Compound	System	Method	Remark	ICOHP(Cl-Zr), mean for added Cl bonded to 1 Zr [eV]	Mean BO(Cl–Zr) by ICOBI, added Cl bonded to 1 Zr
hydroxylated m-ZrO₂(1̄11) (4.5 bridging OH nm⁻²) after exchange of 0.8 OH nm⁻² for Cl	cell area 1.33 nm²	r²SCAN+rVV10	from a provisional projection	-3.18	0.51